DFT results

At the DFT-PBEsol level, MoGe2 (space group Pnma) (r2SCAN structure, axes b < a < c) shows an average Fermi velocity of 3.29 ×10⁵ m/s.
According to hybrid DFT (HSE06), a Ta-on-B substitution (Ta$_{B}$) in zinc-blende BP (space group F$\bar{4}$3m, #216) (remark: a charge may not be stable; unreliable, as a larger cell changes the relaxation energy greatly) has a mean phonon energy of the q → q − 1 electron-capture transition with q = +1 of 25 meV.
According to LAK on r2SCAN geometries, an O atom (neighbours Ga at 1.85 Å (which has 4 O), In at 2.06 Å (4 O), In at 2.10 Å (4 O); 2.82 Å from the defect) at an O vacancy holding one H (charge -1; as H on metal; the missing O was bonded to 1 In and 2 Zn; nearest metals In at 1.7 Å, Zn at 1.8 Å, Zn at 1.9 Å, Zn at 2.5 Å and Zn at 3.2 Å) in amorphous InGaZnO4 of low density (5.24 g/cm³) (remark: such values missed their lab check; a learned potential made the glass; metals trap two of the electrons, and in HSE06 such forms are almost never as stable as charge +1) has a ¹⁷O quadrupolar coupling constant C_Q of 3.95 MHz and a quadrupolar asymmetry of 0.23.
According to r2SCAN with semicore states, a Ga atom (bonded to 5 O at 1.89 to 2.01 Å) in amorphous oxide with a metal composition of In:Ga:Zn = 4:2:3 (defect-free, quenched sample 4) (remark: such values missed their lab check; a learned potential made the glass) has a ⁷¹Ga C_Q of 14.6 MHz.
At the RPBE on r2SCAN geometries level, W diffusing by the vacancy mechanism in Ti$_{3}$SiC$_{2}$ (space group P6$_{3}$/mmc, #194) (on Si's site, paired with a vacancy of Si) (remark: the same calculation in r2SCAN missed its lab check; diffusion in real samples may be far faster) shows an activation energy for diffusion including the vacancy formation energy relative to bulk silicon of 3.04 eV.
At the r2SCAN+rVV10 level, a substrate-free film of 16 cation planes cut parallel to (110) from a halite-type GaN crystal (Fm-3m) (bare) (remark: not checked against measurements; the k-mesh can miss a band edge) shows a χ (bulk CBM, two-surface average) of 4.56 eV.
At the DFT-PBEsol level, Au self-diffusion in bulk fcc Au (remark: the same calculation in r2SCAN missed its lab check) shows a migration barrier of the Au vacancy of 0.67 eV and a migration barrier of the Au self-interstitial of 0.03 eV.
At the r2SCAN+rVV10 level, the reaction GeH4(g) → GeH3* + H* (dissociative adsorption) at two neighbouring rebonded atoms at a step's foot (bare Si and bare Si) on otherwise H-covered Si(001)-2×1 with rebonded SB steps (4.73 nm² cell) shows a transition-state interatomic distance of the Ge–Si bond made in the reaction of 2.85 Å, a transition-state interatomic distance of the H–Si bond made in the reaction of 2.24 Å, a TS bond length of the Ge–H bond that is cleaved of 1.58 Å and a lower bound on the imaginary vibrational wavenumber of the transition state of 56 1/cm.